Calculated properties

We ran PBEsol on HSE06 geometries on the complex formed by La-site Zr and a H interstitial in hexagonal La2O3 (charge +1, spin 1/2, about C1 symmetry, nucleus: La with 7 O at 2.34 to 2.84 Å, 4.78 Å from the atom with the most spin) (remark: hardly checked against measurements for such a metal; this charge is never the stable one; the isotropic part lacks core polarization) and found that its isotropic ¹³⁹La hyperfine coupling a is 51.6 MHz and its axial ¹³⁹La hyperfine coupling b (A∥ = a + 2b) is -0.76 MHz.